Calculated properties

ωB97M-V//ωB97X-D3(BJ) gives the removal of one bromine atom from an isolated ReBr₄ molecule to leave ReBr₃ (remark: not checked against measurements) a bond dissociation energy D_0 of 2.54 eV. HSE06 on r2SCAN geometries gives an In atom (bonded to 6 O at 2.10 to 2.42 Å) in amorphous phase of In-Ga-Zn-O with 2:1:1 cation stoichiometry (pristine structure from quench run 6) (remark: such values missed their lab check, which had only other elements; a learned potential made the glass; the sign means little, as η is near 1) a QCC C_Q for In-115 of -259 MHz. optB86b-vdW on r2SCAN geometries gives diffusion of interstitial Ru in wolfram [Pm3̄n] (remark: not checked against measurements) a dissolution energy of Ru at the rate-limiting saddle point (reference: bulk ruthenium) of 7.16 eV. r2SCAN on r2SCAN+rVV10 geometries predicts that the reaction Si-O + H2O → Si-OH + H-O of one molecule with one Si-O bond in organosilicate glass (SiCOH) with CH3/Si = 2/3 (Si₂₇C₁₈O₄₅H₅₄ model) (for one representative 1.61 Å Si–O bond, attacked Si coordinated by 4 O, leaving O by 2 Si, Si–O–Si angle 145°) (remark: the same calculation in r2SCAN+rVV10 missed its lab check on reaction energies; the glass is a bond-switching model) has an E(product) − E(empty glass) − E(free molecule) of 0.20 eV.